Simulation summary

1. amorphous InGaZnO4, O atom (bonded to 1 In, 1 Ga and 1 Zn; 3.92 Å from the defect) at interstitial H (charge -1; as H on metal; nearest metals Zn at 1.7 Å, Zn at 1.7 Å, Zn at 2.6 Å, Zn at 2.8 Å and Zn at 3.3 Å): LAK on r2SCAN geometries (remark: such values missed their lab check; a learned potential made the glass; usually not the lowest form at this charge; includes a lasting rearrangement of the glass; the sign means little, as η is near 1) C_Q(¹⁷O) 5.04 MHz
2. ScCu2 [I4/mmm]: RPBE + Boltzmann transport (remark: the same calculation in r2SCAN missed its lab check) a-axis electron mean free path at 295 K, ρλ/ρ_ph 11.5 nm, electron mean free path λ along c at 295 K, from the ρλ product and the phonon-limited resistivity 11.9 nm, electron mean free path along [100], weighted by contribution to the current, at 295 K 12.5 nm, c-axis electron mean free path at 295 K (current-weighted average) 12.9 nm
3. titanium trialuminide [I4/mmm], vacancy-mediated migration of Ga, Al-substitutional, in a pair with V_Al, rich limits at Δμ_i = 0 or zero vacancy formation energy, whichever is reached first, without other compounds: DFT (r2SCAN) (remark: this method missed its lab check; an upper bound; diffusion in real samples may be far faster) Q with thermal equilibrium vacancies (Ti-rich limit) 2.95 eV, Q with thermal equilibrium vacancies (Al-rich limit) 3.54 eV
4. gaseous Ru(C2H4)(CO), name: carbonyl(ethylene)ruthenium: PBE0-D3(BJ)//ωB97X-D3(BJ) (remark: not checked against measurements; a ground state's spin is unsure) vertical ionization energy 7.01 eV, AIE 6.92 eV, electron affinity (vertical) 0.67 eV, adiabatic electron affinity EA_ad 1.13 eV
5. 4H-SiC [P63mc], interstitial Fe, 4H polytype, charge 0, spin 1, about C3v symmetry, nucleus: Si with 4 C at 1.85 to 2.05 Å and 1 Fe at 2.21 Å, 2.21 Å from the atom with the most spin, mean of 3 alike: hybrid DFT (HSE06) (remark: the isotropic part lacks core polarization) A_iso(²⁹Si) 14.0 MHz, ²⁹Si anisotropic hyperfine parameter b (with A∥ = a + 2b) -1.94 MHz
6. single SnSe2 sheet on a polar monolayer Ga2Se3 substrate of the α-In2Se3 structure type, (1×1)/(1×1) heterostructure, polar layer lattice-matched by strain and polarized away from the SnSe2 on its six-coordinate side: rev-vdW-DF2 with spin-orbit coupling (remark: not checked against measurements) SnSe2 VBM with respect to the vacuum level below the polar layer -5.010 eV, conduction band edge difference (SnSe2 minus polar layer) -0.024 eV, conduction band minimum of SnSe2 relative to the vacuum level below the polar layer -4.331 eV
7. the aqueous cleavage of the Si-N bond of Si(NH2)(OH)2-NH2 (a cluster model of silicon nitride) by HF2⁻, 3 further explicit waters, etchant at 1 mol/L, associative path: ωB97M-V/SMD//B3LYP-D4 (remark: this method missed its lab check) G(reactant complex) − G(separated reactants) at 25 °C 5.5 kJ mol⁻¹, ΔG of TS1 for Si-F bond formation at 25 °C with respect to the separate reactants 38.1 kJ mol⁻¹, G(first intermediate, adduct) − G(separated reactants) at 25 °C -28.9 kJ mol⁻¹, relative Gibbs energy of the adduct INT2 (25 °C, separated reactants as zero) -37.3 kJ mol⁻¹, ΔG of TS2 vs. separated reactants (Si–N cleavage, 25 °C) -21.0 kJ mol⁻¹, Gibbs energy ΔG of the post-reactive complex relative to the reactants at infinite separation (25 °C) -59.8 kJ mol⁻¹
8. gas-phase dissociative ionization e⁻ + MoMeCl5 → MoMeCl4 + Cl⁺ + 2 e⁻: PBE0-D3(BJ)//ωB97X-D3(BJ) (remark: not checked against measurements) reaction threshold energy from thermochemistry at 0 K 14.26 eV
9. TiO2 (rutile), (101) epi layer, fully strained to MoO2, sp. gr. P1, ideal rutile a, b, c axes, single domain at 0 K, fixed-strain boundary conditions: r2SCAN+rVV10 with PBEsol's Born charges and ε∞ (remark: this method missed its lab check; undoped rutile TiO2 comes out much too soft) out-of-plane differential permittivity averaged over fields from −1 to +1 MV/cm 126, through-thickness polarization induced by a 1 MV/cm field (polarity with the weaker response) 11.03 μC/cm2, capacitive energy density at 1 MV/cm (E ⊥ film plane, stiffer bias direction) 5.53 J/cm³
10. vacuum-separated Hf0.5Zr0.5O2 (111) slab containing 8 cation planes and constructed from the non-centrosymmetric orthorhombic structure (space group Pca2_1), adsorbate-free, polar along c, Hf and Zr ordered in alternate layers: r2SCAN+rVV10 (remark: not checked against measurements) interlayer spacing between cation layers 7 and 8 (numbered from the positively polarized surface) 2.951 angstrom
11. β-Si3N4(0001) (NH2: 6.0 nm⁻², NH: 6.0 nm⁻²), band of the symmetric N-H stretch of hydrogen-bonded NH2 bonded to Si (one mode per cell) at the reacting site after the step N-H* + Hf(MeCp)2Me(OMe) → N-Hf(MeCp)2(OMe)* + CH4, lateral cell size 1.5 nm²: rev-vdW-DF2 (remark: the product may have lower forms) mean length of the bonds involved in the stretch 1.020 angstrom
12. OH-terminated amorphous HfO2 (6.7 OH nm⁻²), methanethiol adsorbed, surface cell area 1.19 nm², p = 10 Pa: transition-state theory on optB88-vdW//r2SCAN+rVV10 (remark: not checked against measurements; one patch of a glass that a learned potential made) log10 of the equilibrium fractional coverage by the intact molecule at 250 °C, ignoring reactions -4.5
13. gaseous W(NMe2), name: (dimethylamido)tungsten: PBE0-D3(BJ)//ωB97X-D3(BJ) (remark: not checked against measurements) vertical ionization energy 6.15 eV, AIE 6.14 eV, electron affinity (vertical) 0.29 eV, adiabatic electron affinity EA_ad 0.46 eV, first VDE of the corresponding monoanion 0.67 eV
14. the reaction PtCl(CO)2* → PtCl(CO)* + CO* on Si-terminated PtSi(011) (axes b < a < c): harmonic transition-state theory on rev-vdW-DF2 (remark: this method missed its lab check on barriers; a bond is so stretched that an adsorbate may be little more than its pieces; the barrier may be too low, as DFT didn't follow the whole path) log10(k_f/s⁻¹) at 200 °C 7.8, log10(k_f/s⁻¹) at 300 °C 8.8, log10(k_f/s⁻¹) at 400 °C 9.5
15. gaseous AsFBr, name: bromofluoroarsenic: ωB97X-D3(BJ) zero-point energy 0.075 eV
16. scandium trialuminide [Pm-3m], free-standing (100) slab, 1.02 nm thick,, 5-atomic-layer slab, Al termination on both surfaces, ordered F overlayer adsorbed on the upper one at a coverage of 6 atoms/nm², 300 K, current ∥ [010]: DFT (r2SCAN) (remark: not checked against measurements) Sharvin conductance per unit width 5.74 G₀/nm, Sharvin conductance per unit area 0.435 ×10¹⁵ S/m², ballistic conductance per unit area normalised by its bulk value 0.749, conductivity relative to bulk at the same constant relaxation time 0.484, ballistic conductance relative to the clean film along the same crystal direction 0.814
17. aluminum [Fm-3m], free-standing (111) slab, 1.15 nm thick,, 5-atomic-layer film with current flowing along [10-1] at 300 K: RPBE on rescaled r2SCAN geometries (remark: not checked against measurements) ballistic conductance per unit width at E − E_F = -0.2 eV 20.2 G₀/nm, ballistic conductance per unit width at E − E_F = -0.1 eV 20.3 G₀/nm, ballistic conductance per unit width at E − E_F = +0.1 eV 20.3 G₀/nm, ballistic conductance per unit width at E − E_F = +0.2 eV 20.4 G₀/nm
18. planar-constrained hexagonal h-Al0.75Sc0.25N with 8.33% of the cations replaced by Y, in-plane cell vectors of the wurtzite phase's (0001) plane scaled by +3% biaxial strain, one special quasi-random Al32Sc12Y4N48 cell: DFT (r2SCAN) (remark: the same calculation in HSE06 missed its lab check) theoretical energy gap (counting any defect levels) 1.89 eV
19. tetragonal (P42/nmc) Hf0.5Zr0.5O2 with Ce on 12.5% of the cation sites, clamped to the polar phase's (001) plane at -2% biaxial strain, in its own lowest orientation, one quasi-random Hf14Zr14Ce4O64 cell: DFT-PBEsol (remark: not checked against measurements) ε_∞ (mean) 5.74
20. gaseous HfCl3, name: hafnium trichloride: ωB97M-V without VV10//ωB97X-D3(BJ) μ 0.00 D
21. the reaction TiHNF* → TiNF* + H* on N/Ti-terminated TiN(100): harmonic transition-state theory on rev-vdW-DF2 (remark: this method missed its lab check on barriers) log10(k_f/s⁻¹) at 200 °C -3.8, log10(k_f/s⁻¹) at 300 °C -0.8, log10(k_f/s⁻¹) at 400 °C 1.3, log10 of the site-normalized backward rate constant in s⁻¹ at unit coverages, 300 °C 9.2
22. β-gallia [C2/m], point defect O_i, energetically preferred configuration in each charge state: DFT (r2SCAN) (remark: not checked against measurements) Ω_rel for q = +1 with E_F at the valence-band maximum 9.0 Å^3, relaxation volume ΔV_rel of the +1 charge state, Fermi energy at the conduction band edge 16.2 Å^3
23. alpha-Al2O3 [R-3c], interstitial Ru, net spin 1 μB at charge +1 and 2 μB at charge 0: HISS + one-dimensional multiphonon theory with HSE06 coupling (remark: the spin is unsure; near or past the s-wave limit, so it only shows fast capture; such values missed their lab check badly, and real capture can be far faster) direct multiphonon electron capture cross-section at 300 K, charge state +1 4.9e-14 cm²
24. [Co(CO3)(H2O)4] in water, distorted octahedral, quartet, ligand bound by 2 O; ligand, in any protonation state: carbonate: B3LYP-D4/C-PCM with no outer waters harmonic frequency of the highest-energy normal mode 3830 cm^-1
25. aniline on the clean Ir(111) surface, molecular adsorption, coverage 0.98 nm⁻²: rev-vdW-DF2 (remark: the same calculation in r2SCAN+rVV10 missed its lab check) adsorption energy (negative if bound) -2.49 eV
26. C on O's site in free-standing monolayer SnO: r2SCAN+rVV10 (remark: such values missed their lab check) trap level E_t − E_v (0/-1) 1.50 eV, trap depth E_c − E_t (0/-1) 1.91 eV, defect level ε(0/-1) with respect to the vacuum level -4.35 eV, trap level E_t − E_v (-1/-2) 2.80 eV, trap depth E_c − E_t (-1/-2) 0.61 eV, defect level ε(-1/-2) with respect to the vacuum level -3.05 eV
27. a-SiO2 (4.1 Si-CH3/nm²), B atom (in BF2; bonded to 2 F, and to C of the surface) of reacted BF3 (split into CH3BF2 (with CH3 from the slab, with no bond to the surface) and F (on Si)), adsorbed at an areal density of 0.69/nm²: r2SCAN ΔSCF on r2SCAN+rVV10 geometries (remark: not checked against measurements; one small patch, and a learned potential made the glass; other products may be lower) B 1s binding energy shift relative to B bonded to 3 F in gas-phase BF3 -4.30 eV, B 1s CLS in the initial-state approximation, relative to B bonded to 3 F in an isolated BF3 molecule -2.53 eV, final-state relaxation contribution to the B 1s chemical shift from boron bonded to 3 fluorine atoms in the free BF3 molecule -1.77 eV
28. interstitial Ir impurity in hydrogenated silicon carbonitride dielectric (amorphous SiCN:H, [H] = 39 at.%), q = +1 e, averaged over the simulation cells: HSE06 on r2SCAN geometries (remark: not checked against measurements; the glass is a bond-switching model; a lower path may be missing) effective migration barrier over 10 Å, measured from the lowest site 4.15 eV
29. silicon-I, H hopping between interstitial positions, path: the lowest for long-range travel, charge -1: DFT (r2SCAN) (remark: this method missed its lab check) lowest principal value of the elastic dipole difference, saddle point minus orientation-averaged ground state (positive = expansive) -6.4 eV, intermediate principal value of the saddle-point elastic dipole tensor relative to the orientation-averaged ground state (positive = expansive) 2.3 eV, largest eigenvalue of ΔP_ij = P_ij(saddle) − ⟨P_ij(ground state)⟩ averaged over orientations (positive for lattice expansion) 2.3 eV
30. splitting of CHCHCC* into co-products C2H2* and C2* on the (111) face of molybdenum: harmonic transition-state theory on rev-vdW-DF2 (remark: this method missed its lab check on barriers) log10(k_f/s⁻¹) at 200 °C 7.6, log10(k_f/s⁻¹) at 300 °C 8.5, log10(k_f/s⁻¹) at 400 °C 9.2, log10 of the site-normalized backward rate constant in s⁻¹ at unit coverages, 300 °C 1.7
31. gas-phase ion-pair formation e⁻ + GaMe2(CH2tBu) → GaMe2⁻ + CH2tBu⁺ (rearranged) + e⁻: r2SCAN-D4//ωB97X-D3(BJ) (remark: not checked against measurements) reaction threshold energy from thermochemistry at 0 K 8.44 eV
32. dissociative electron attachment to gas-phase HNiPr2 yielding H⁻ and NiPr2, parent molecule: diisopropylamine: PBE0-D3(BJ)//ωB97X-D3(BJ) (remark: not checked against measurements) reaction threshold energy from thermochemistry at 0 K 3.23 eV